hexagonal silicon(IV) oxide (P6322), (11-20) in-plane biaxial strain of +1.5%; PBE; a 5.156 Å; c lattice constant 8.758 Å; mass density 1.996 g cm⁻³; avg. NN distance r_NN 1.626 Å; min. Si–1NN distance 1.625 Å; longest Si bond length in the first coordination shell 1.629 Å; vs measured: unstrained SiO2 (amorphous, fused quartz glass): density = 2.2 g/cm³ (293 K); unstrained SiO2 (tridymite, hexagonal P6322): a = 5.05, c = 8.25 Å (high-temperature form, exists 350-465 C)
tetragonal ordered Si0.5Ge0.5 (I-4m2); PBEsol; a 3.926 Å; c lattice constant 16.59 Å; mass density 3.925 g cm⁻³; avg. NN distance r_NN 2.391 Å; minimum nearest-neighbour distance for Si 2.371 Å